Compound  System  Method  Remark  Energy relative to the N adatom [eV]
interstitial nitrogen impurity just beneath the (100) face of copper  the most weakly bound atom of an adsorbed layer of 5.1 N atoms/nm² (3 per cell), with the others left on the surface, most stable site up to 2.15 Å deep  RPBE on rescaled rev-vdW-DF2 geometries  the same calculation in rev-vdW-DF2 missed its lab check on pure metals; reference state: metastable, as a structure with two adatoms bonded lies lower  1.00